Q: What does PET-OMat-S (machine-learned potential) give for Mo2ZrSiC4 in P3m1 (under biaxial strain of -0.5% in the (10-10) plane)?
A: The volume is 12.9 Å^3/atom.

Q: What does r2SCAN meta-GGA give for CdPt3 in Cmmm (same cell size and shape as Pt3In)?
A: The electronic density of states near the Fermi level (within about 0.2 eV) is 0.728 states/eV per atom, the Fermi-surface average of vF is 4.629 10⁵ m/s, the isotropically averaged Drude plasma energy is 6.411 eV and the directionally averaged resistivity–mean free path product is 7.868 10⁻¹⁶ Ω m².

Task: estimate the r2SCAN meta-GGA result for ZrGaAl in P4/nmm.
Answer: formation enthalpy -0.58 eV/atom

Q: What does DFT-LDA give for Al4CdP4S in R3m?
A: The conduction-band effective mass is 0.34 m0.

Task: estimate the AM05 result for ordered BeSn0.5Ge0.5SbAs in C2 (remark: doubtful: it includes the strain energy of another functional's geometry).
Answer: formation enthalpy 0.00 eV/atom

Task: estimate the MACE-MPA-0 (machine-learned potential) result for AgBaO2 in P4/mmm.
Answer: volume 17.6 Å^3/atom

Q: What does DFT-LDA give for InMn in P6/mmm (remark: doubtful)?
A: The volume is 16.7 Å^3/atom.

Task: estimate the DFT (PBEsol) result for CoGe2 in Cmce (+3% biaxial strain in the (100) plane, other dimensions held).
Answer: electronic density of states near the Fermi level (within about 0.4 eV) 0.521 states/eV per atom, energy difference ΔE with respect to the unstrained lattice 25.08 meV/atom and mean in-plane stress (negative in compression) 8.834 GPa